Simulation summary

the gas-phase ligand exchange ReF6 + AlH3 → ReHF5 + AlH2F by CCSD(T)//ωB97X-D3(BJ) (remark: not checked against measurements; strong spin-orbit coupling is left out; its basis overbinds saddles with such heavy atoms, so the barrier is probably too low) → enthalpy of TS 2 of 2 at 298 K relative to the separated reactants, doublet surface -121.6 kJ mol⁻¹
gas-phase silylation Pt(CH₃)₂(cod) + SiH₂Cl₂ → Pt(SiHCl₂)(CH₃)(cod) + CH₄, cod: 1,5-cyclooctadiene by PW6B95-D3(BJ)//ωB97X-D3(BJ) (remark: not checked against measurements) → relative enthalpy ΔH of the singlet TS in step 2 of 2 at 298 K (separated reactants as zero) 39.8 kJ mol⁻¹
reaction of gaseous Pt(CH₃)₂(cod) with GeH₄ to give PtH(CH₃)(cod) and GeH₃CH₃, cod: 1,5-cyclooctadiene by PW6B95-D3(BJ)//ωB97X-D3(BJ) (remark: not checked against measurements) → relative enthalpy ΔH of the singlet TS in step 1 of 2 at 298 K (separated reactants as zero) 62.2 kJ mol⁻¹
the gas-phase silylation PtCl2(CO)2 + SiHCl3 → Pt(SiCl3)Cl(CO)2 + HCl by r2SCAN-D4//ωB97X-D3(BJ) (remark: not checked against measurements; a lower saddle may exist) → relative enthalpy ΔH of the singlet TS in step 2 of 2 at 298 K (separated reactants as zero) 85.8 kJ mol⁻¹
the gas-phase ligand exchange MoCl4 + Al(C2H5)3 → Mo(C2H5)Cl3 + Al(C2H5)2Cl by PW6B95-D3(BJ)//ωB97X-D3(BJ) (ωB97X-V for some structures) (remark: not checked against measurements; a far lower saddle may exist) → enthalpy of the transition state at 298 K relative to the separated reactants for step 2 of 2 on the triplet pathway -114.2 kJ mol⁻¹
the gas-phase reaction Ru(cyclo[CHCHCHCHN])(EtCp) + Si(NH2)4 → Ru(cyclo[CHCHCHCHN])(NH2) + Si(NH2)3(cyclo[C(CH2CH3)CHCHCHCH]), second reactant: a molecular model of an amino group; surface modeled: silicon nitride by ωB97M-V//ωB97X-D3(BJ) (remark: not checked against measurements) → relative enthalpy ΔH of the singlet TS in step 2 of 2 at 298 K (separated reactants as zero) 230.5 kJ mol⁻¹
the gas-phase ligand exchange Ir(hfac)(CO)2 + Zn(C2H5)2 → Ir(C2H5)(CO)2 + Zn(C2H5)(hfac), hfac: hexafluoroacetylacetonate by ωB97M-V//ωB97X-D3(BJ) (remark: not checked against measurements; DFT didn't confirm the whole path; part of the path wasn't followed, so the barrier may be higher) → enthalpy change from the separated reactants to the singlet activated complex at 298 K 19.3 kJ mol⁻¹
protonolysis reaction MoO(NH₂)₂Cl₂(g) + NH₃(g) → MoO(NH₂)₃Cl(g) + HCl(g) by r2SCAN-D4//ωB97X-D3(BJ) (remark: the same calculation in ωB97M-V missed its lab check on activation energies; a lower saddle may exist) → relative enthalpy ΔH of the singlet TS in step 1 of 2 at 298 K (separated reactants as zero) 36.5 kJ mol⁻¹
homogeneous gas reaction in which Co(CH₂CHCH₂)(CO)₂ oxidatively adds HI to afford CoH(CH₂CHCH₂)I(CO)₂ by PW6B95-D3(BJ)//ωB97X-D3(BJ) (remark: the same calculation in ωB97M-V missed its lab check on activation energies) → relative enthalpy ΔH of the singlet TS in step 2 of 2 at 298 K (separated reactants as zero) -6.2 kJ mol⁻¹
the gas-phase oxidative addition Ru(CH3)Cp(CO) + CH4 → RuH(CH3)2Cp(CO) by r2SCAN-D4//ωB97X-D3(BJ) (remark: the same calculation in ωB97M-V missed its lab check on activation energies; one step's saddle wasn't found in DFT) → relative enthalpy ΔH of the singlet TS in step 2 of 2 at 298 K (separated reactants as zero) -1.2 kJ mol⁻¹
gas-phase silylation Cu(dmap)2 + SiHCl3 → Cu(SiCl3)(dmap) + Hdmap, Hdmap: 1-dimethylamino-2-propanol, dmap: 1-dimethylamino-2-propoxide by PW6B95-D3(BJ)//ωB97X-D3(BJ) (remark: not checked against measurements) → enthalpy of TS 2 of 2 at 298 K relative to the separated reactants, doublet surface 11.8 kJ mol⁻¹
homogeneous gas reaction in which Ru(CH₂CHCHCH₂)(CO)₂ oxidatively adds CH₄ to afford RuH(CH₂CHCHCH₂)(CH₃)(CO)₂ by CCSD(T)//ωB97X-D3(BJ) (remark: the same calculation in ωB97M-V missed its lab check on activation energies; its basis overbinds saddles with such heavy atoms, so the barrier is probably too low) → relative enthalpy ΔH of the singlet TS in step 1 of 2 at 298 K (separated reactants as zero) 37.1 kJ mol⁻¹
ligand-exchange reaction MoF₅ + Al(N(CH₃)₂)3 → Mo(N(CH₃)₂)F₄ + Al(N(CH₃)₂)2F in the gas phase by ωB97M-V//ωB97X-D3(BJ) (remark: not checked against measurements; a lower saddle may exist) → enthalpy of TS 2 of 2 at 298 K relative to the separated reactants, doublet surface -183.1 kJ mol⁻¹
gas-phase conversion of IrCl₃ to Ir(SiHCl₂)Cl₂ via silylation by SiH₂Cl₂ with release of HCl by PW6B95-D3(BJ)//ωB97X-D3(BJ) (remark: not checked against measurements; strong spin-orbit coupling is left out) → enthalpy of the transition state at 298 K relative to the separated reactants for step 1 of 2 on the triplet pathway -88.1 kJ mol⁻¹
gas-phase ligand exchange Ru(CH3)Cp(CO)2 + GeH4 → RuHCp(CO)2 + GeH3CH3 by r2SCAN-D4//ωB97X-D3(BJ) (remark: not checked against measurements; part of the path wasn't followed, so the barrier may be higher; a far lower saddle may exist) → relative enthalpy ΔH of the singlet TS in step 1 of 2 at 298 K (separated reactants as zero) 169.4 kJ mol⁻¹